First-principles data

CoCl adsorbed on (100)-oriented, Co/Si-terminated CoSi after prior adsorption of 8.5 Cl atoms per nm², 1.17 nm² cell by rev-vdW-DF2 (remark: the surface itself rearranges; the layer rearranges into a higher form than its reference, and a lower one may exist; an adsorbed state may be short-lived) → shortest bond from adsorbate Co to surface Si 2.26 Å, shortest bond from adsorbate Co to surface Co 2.56 Å, Co-Cl bond length within the adsorbate 2.12 Å
a free-standing (001) film of 6 cation layers cut from monoclinic (P21/c) HfO2, 2×1 cell, bare, doped with 1 Ta for Hf and 1 N for O per 53 Å² cell, dopants in the middle layers by r2SCAN+rVV10 (remark: not checked against measurements) → mean change on doping in the bond vectors of cation layer 1 (counted from the surface, mean of both faces) 0.01 Å, mean change on doping in the bond vectors of cation layer 2 (counted from the surface, mean of both faces) 0.02 Å, mean change on doping in the bond vectors of cation layer 3 (counted from the surface, mean of both faces) 0.05 Å
amorphous Ga₂O₃, Ga atom (neighbours O at 1.83, 1.86 and 1.87 Å; H at 1.63 Å; nearest metal Ga at 3.09 Å; 1.63 Å from the defect) at interstitial H (charge -1; as H on metal; nearest metals Ga at 1.6 Å, Ga at 1.8 Å, Ga at 3.3 Å, Ga at 3.3 Å and Ga at 3.4 Å) by HSE06 ΔSCF on r2SCAN geometries (remark: not checked against measurements; a learned potential made the glass; usually not the lowest form at this charge; without the cell's charged background, about 0.2 eV higher per unit of positive charge) → core-level Ga 2p binding-energy shift (relative to its element's mean in the defect-free film) 0.00 eV
amorphous oxide with a metal composition of In:Ga:Zn = 1:4:1, O atom (bonded to 1 In, 2 Ga and 1 Zn; 2.77 Å from the defect) at interstitial H (charge -1; as H on metal; nearest metals Ga at 1.6 Å, Ga at 1.8 Å, Zn at 2.8 Å, Ga at 3.1 Å and In at 3.2 Å) by LAK on r2SCAN geometries (remark: such values missed their lab check; a learned potential made the glass; usually not the lowest form at this charge; the sign means little, as η is near 1) → quadrupole coupling C_Q of ¹⁷O 1.86 MHz
gallium monoarsenide (GaAs), complex of a hydrogen interstitial defect and selenium replacing arsenic, charge +1, spin 1/2, about C3v symmetry, nucleus: As with 4 Ga at 2.42 to 2.45 Å, 4.61 Å from the atom with the most spin, mean of 3 alike by DD-PBE0 on HSE06 geometries (remark: this charge is never the stable one; the isotropic part lacks core polarization) → isotropic ⁷⁵As hyperfine coupling a 14.8 MHz, axial ⁷⁵As hyperfine coupling b (A∥ = a + 2b) 12.5 MHz
atomic Cl adsorbed on Si-terminated CoSi2(111) precovered with 3.4 acac per nm², 1.49 nm² cell, acac: acetylacetonate by rev-vdW-DF2 (remark: the surface itself rearranges; the layer has a lower arrangement that the search missed) → net Bader charge on the adsorbate -0.76 e, work function change on adsorption -0.12 eV, highest harmonic wavenumber of the adsorbate 238 cm-1
substitutional Rh at the Ti site 0.2 Å below the Si/Ti-terminated Ti₅Si₃(0001) surface by rev-vdW-DF2 → height of Rh above the clean surface's top atoms -0.42 Å, displacement of Rh from the lattice site 0.24 Å, distance from Rh to the nearest Si 2.41 Å, distance from Rh to the nearest Ti 2.85 Å, Bader charge of Rh -1.08 e, largest displacement of a host atom 0.15 Å
beta-trisilicon tetranitride [P6₃/m], phosphorus interstitial defect, charge +2, 1 unpaired electron by DFT-PBEsol → distance from P to N (the nearest N) 1.94 Å, stretching force constant between P and N (the nearest N) 2.4 eV/Å², distance from P to N (the 2nd nearest N) 1.95 Å, stretching force constant between P and N (the 2nd nearest N) 2.7 eV/Å²
amorphous oxide with a metal composition of In:Ga:Zn = 2:3:1, In atom (neighbours O at 2.15, 2.20, 2.21, 2.21 and 2.45 Å; H at 1.83 Å; nearest metal In at 3.00 Å; 1.83 Å from the defect) at an O vacancy holding two H (charge 0; as two H on metals; the missing O was bonded to 1 In and 2 Ga; nearest metals Ga at 1.8 Å, In at 2.2 Å, Ga at 2.4 Å, Ga at 3.4 Å and Ga at 3.8 Å) by DFT-r2SCAN (remark: not checked against measurements; a learned potential made the glass; with the core hole its sign may differ) → initial-state In 1s binding-energy shift (relative to its element's mean in the defect-free film) 0.29 eV, initial-state In 1s binding-energy shift (relative to the same atom without the defect) -0.33 eV
e⁻ + GeH₃(hmds) → GeH₃ + hmds⁻ (gas-phase DEA), hmds: bis(trimethylsilyl)amido by B2GP-PLYP-D3(BJ)//ωB97X-D3(BJ) (remark: not checked against measurements) → thermochemical threshold energy at 0 K 1.31 eV
gas-phase dissociation LaH(NEtMe)2⁻ → LaH(NEtMe) + NEtMe⁻ by ωB97M-V//ωB97X-D3(BJ) (remark: not checked against measurements) → dissociation energy at 0 K 3.35 eV
CdTe [F-43m], in tension along [221], other stresses relaxed by DFT-PBEsol → true tensile stress (at 15% tensile strain) 5.47 GPa, true tensile stress (at 17.5% tensile strain) 5.76 GPa, true tensile stress (at 19% tensile strain) 5.77 GPa, true tensile stress (at 20% tensile strain) 5.83 GPa, true tensile stress (at 21.2% tensile strain) 5.73 GPa, true tensile stress (at 22.5% tensile strain) 5.39 GPa